Simulation summary

- As dangling bond (backed by two Ga and one In) with O in place of the As near the interface of Al2O3 on In0.5Ga0.5As(110), d = 1.0 Å from interface 2 into In0.5Ga0.5As, lower In0.5Ga0.5As(110)/Al2O3 interface: TASK (remark: one site in one model; the defect moves or rebonds away from this site; a nearby site is lower; a lower state of another sort isn't counted; includes a wider rearrangement of the stack; the same calculation in HSE06 missed its lab check) defect transition level (0/-2) above EV of In0.5Ga0.5As 0.17 eV